klockmannite CuSe (P63/mmc) by r2SCAN meta-GGA => density ρ 5.96 g/cc, energy above the lowest-energy combination of other phases 22 meV per atom, energy of cohesion 3.40 eV atom⁻¹, total density of states (TDOS) at EF 0.29 per eV per atom [experiment: density = 5.99 g/cm³ (298 K), cohesive energy = 603 kJ/mol (heats of formation)]